Calculated properties

When the gas-phase reaction WCl5(OMe2) → WCl5 + Me2O is calculated with PBE0-D3(BJ), the length of the W-O bond to the dissociating ligand before dissociation is 2.190 Å, the Σ(Wiberg-Mayer bond orders) to the leaving ligand is 0.33, the relaxed stretching force constant of the bond being broken is 104 N/m, the q_Bader(LG), reactant (LG = leaving group) is 0.10 e and the electronic bond dissociation energy without fragment relaxation is 147 kJ/mol. When bond scission in SiCl₂I* yielding SiClI* + Cl* on Si-terminated TiSi(210) (axes chosen so that b < c < a) is calculated with RPBE//rev-vdW-DF2 (remark: not checked against measurements), the energy of reaction with all species adsorbed separately is -0.09 eV. We ran ωB97M-V//ωB97X-D3(BJ) on the gas-phase dissociative ionization e⁻ + WO2H(OiPr) → WO2(OiPr) + H⁺ + 2 e⁻ (remark: not checked against measurements) and found that its thermodynamic threshold energy at 0 K is 16.90 eV. When Al on Hf's site next to interstitial F in monoclinic HfO2 in P21/c (charge -1, spin 1/2, about C1 symmetry, nucleus: Al with 5 O at 1.83 to 2.13 Å, part of the defect, 3.58 Å from the atom with the most spin) is calculated with DD-PBE0 on HSE06 geometries (remark: this charge is never the stable one; the isotropic part lacks core polarization), the ²⁷Al isotropic hyperfine coupling constant is -0.15 MHz and the ²⁷Al anisotropic hyperfine constant b (A∥ = a + 2b) is 0.32 MHz. When an H atom (neighbours Zn at 1.75 Å (which has 3 O), Zn at 1.80 Å (4 O); nearest O at 2.55 and 2.75 Å) at interstitial H (charge -1; as H on metal; nearest metals Zn at 1.7 Å, Zn at 1.8 Å, Zn at 2.7 Å, Zn at 3.1 Å and Zn at 3.2 Å) in a-In–Ga–Zn–O with cation ratio In:Ga:Zn = 5:1:6 is calculated with HSE06 on r2SCAN geometries (remark: such values missed their lab check, which had only other elements; a learned potential made the glass; usually not the lowest form at this charge; the sign means little, as η is near 1), the ²H C_Q is -0.033 MHz and the EFG asymmetry parameter η is 0.95. When the aqueous oxidation of the Si-H bond of Si(OH)-H on an edge of a ten-atom cage cut from silicon and capped with H, as on a (100) face (a cluster model of silicon) by peracetic acid (3 further explicit waters, etchant at 1 mol/L, an alternative to the lowest path found, one-step oxidation) is calculated with PBE0-D3(BJ)/SMD//B3LYP-D4 (remark: this method missed its lab check), the ΔG‡(25 °C, largest rise from reactants or any earlier minimum) is 96.8 kJ/mol. We ran ωB97X-D3(BJ) on the first-order saddle point on the gas-phase protolysis pathway from Pt(CH₂CHCH₂)₂ + HCOOH to Pt(CH₂CHCH₂)(HCOO) + CH₃CHCH₂ (singlet pathway) and found that its length of the breaking Pt–C bond is 2.14 Å, its breaking-bond Pt-C MBO is 0.87, its length of the breaking H–O bond is 1.18 Å, its breaking-bond H-O MBO is 0.50, its interatomic distance R(Pt-O) of the incipient bond is 2.14 Å and its Mayer bond order of the incipient Pt···O bond is 0.35. We ran transition-state theory on rev-vdW-DF2//r2SCAN+rVV10 on MoCl5 adsorbed on a full inhibitor layer of acetylacetone (enol) (bound by Hacac + OH* → C5H7O2* + H2O; 3.1 per nm²) on a-Ta₂O₅ with an OH site density of 4.7 sites/nm² (in-plane cell area 1.27 nm², pressure of the gas 10 Pa) (remark: not checked against measurements; one patch of a glass that a learned potential made; the slab has a lower form; with estimated vibrations) and found that its log10 θ_eq of the intact molecule at 400 °C, neglecting reactions is -7.5. We ran r2SCAN on an O atom (bonded to 1 In and 2 Ga; 2.80 Å from the defect) at interstitial H (charge -1; as H on metal; nearest metals In at 1.8 Å, Ga at 2.3 Å, Ga at 2.7 Å, Zn at 2.8 Å and Zn at 3.0 Å) in a-In–Ga–Zn–O with cation ratio In:Ga:Zn = 4:2:3 (remark: not checked against measurements; a learned potential made the glass; usually not the lowest form at this charge; without the cell's charged background, about 0.2 eV higher per unit of positive charge; with the core hole its sign may differ) and found that its initial-state contribution to the O 1s binding energy shift from the average over O atoms in the defect-free film is 0.55 eV and its change in the atom's initial-state O 1s binding energy on introducing the defect is -0.07 eV. When 5-layer WS₂ with AbA CaC AcA CaC AbA stacking (stacking listed bottom to top, anions in uppercase) is calculated with rev-vdW-DF2 with spin-orbit coupling (remark: not checked against measurements), the difference in mean electrostatic potential at the atomic sites (layer 2 minus layer 1, counted from the bottom) is 67.7 mV, the difference in mean electrostatic potential at the atomic sites (layer 3 minus layer 2, counted from the bottom) is -0.2 mV, the difference in mean electrostatic potential at the atomic sites (layer 4 minus layer 3, counted from the bottom) is 0.2 mV and the difference in mean electrostatic potential at the atomic sites (layer 5 minus layer 4, counted from the bottom) is -67.7 mV. We ran r2SCAN+SOC on L12 ZrRh₃ (remark: not checked against measurements) and found that its λ_ep is 0.414, its transport e-ph coupling strength λ_tr is 0.411 and its Allen-Dynes logarithmic average phonon frequency is 18.5 meV. We ran RPBE on a 4-atom Co cluster on θ-TaN(0001), with a full layer of NH in the places of the next N (lowest form found, unreacted with the surface) (remark: the same calculation in r2SCAN+rVV10 missed its lab check; an idealized termination) and found that its energy released per atom when isolated adatoms aggregate into the cluster (positive if exothermic) is 0.45 eV, its dissociation energy for loss of one atom as an isolated adatom is -0.19 eV, its energy per atom relative to the bulk metal is 1.91 eV and its cohesive energy per atom of the adsorbed cluster, including its bonding to the surface, vs. free atoms (positive = bound) is 2.44 eV.